Simulation summary

- a-SiO2 (4.1 F/nm²), etch step (*O)SiF3 + CF2(g) → SiF3-CF2-*O (CF2 inserting into the Si-O back bond; once the site has reacted with 2 HF), at a site with one Si that starts bonded to F at 1.56, F at 1.57, F at 1.57 and O at 1.60 Å, whose 1.60 Å bond breaks, 1.45 nm² cell: rev-vdW-DF2//r²SCAN+rVV10 (remark: not checked against measurements; one patch of a glass that a learned potential made; one site of one small amorphous model; the surface is metastable, as it has a lower form) adsorption energy ΔE_ads of the unreacted species (more negative = more strongly bound) -0.24 eV, relative energy of the product (separated reactants = 0) -0.41 eV